Calculated properties

[HSE06 hybrid DFT] rhombohedral Zn3Al5 in #166: density of states within about 0.4 eV of the Fermi level = 0.284 states/eV per atom, highest zone-centre vibration of the computed cell = 333.1 cm⁻¹
[DFT-LDA] hexagonal NbMoRuC in #187, point defect Ta_Nb, 1 in every 8 substituted: density of states within about 0.4 eV of the Fermi level = 0.626 states/eV per atom
[r2SCAN+rVV10] hexagonal tin ditelluride in #186, point defect I_Te (site 1 of 2), 1 in every 16 substituted: density of states within about 0.4 eV of the Fermi level = 0.361 states/eV per atom
[vdW-DF3-opt2] cubic ZrV4Mo in #216: density of states within about 0.4 eV of the Fermi level = 1.308 states/eV per atom